DFT results

ordered Ga0.5Al0.5P (space group #160), (11-20)-oriented surface, film thickness 5.8 Å; PBE; IP: 5.58 eV
BN (boron nitride) (space group #187), 2D form, thickness 1 layer; r²SCAN; IP: 6.07 eV
BiSc3Se2Te3S, sheet; PBEsol0 (remark: doubtful); IP: 6.84 eV
GaAlN2 (space group P3m1), (11-20) surface, 6.3 Å film; HSE06@PBE; IP: 6.75 eV
Bi2Te2S, sheet; PBE; IP: 5.38 eV
ordered PbS0.5Se0.25Te0.25 (space group #160), (11-20)-oriented surface, film thickness 6.6 Å; PBE; IP: 4.62 eV
β-InSe (space group P63/mmc), sheet, 2 layers; PBE+D3(BJ); IP: 5.66 eV
Bi2Te3 (bismuth telluride) (space group #166), 2D form, thickness 1 layer; PBE+D3(BJ); IP: 5.37 eV [lab value: Bi2Te3 (R-3m): ionisation energy = 5.3 eV (photoemission threshold)]